r²SCAN+rVV10 run on CeBiOS2 in P4/nmm finished: saturation magnetic polarisation Js = 0.085 T, spin polarization P at the Fermi energy = 79 %
r²SCAN+rVV10 run on Ni(H2PO2)2·6H2O in C2/c finished: saturation magnetic polarisation Js = 0.094 T
DFT-r2SCAN run on Ba2MgNbO6 in Fm-3m finished: saturation magnetic polarisation Js = 0.085 T, spin polarization P at the Fermi energy = -99 %
DFT-r2SCAN run on cerium nickel borocarbide in I4/mmm finished: saturation magnetic polarisation Js = 0.092 T, spin polarization P at the Fermi energy = 20 %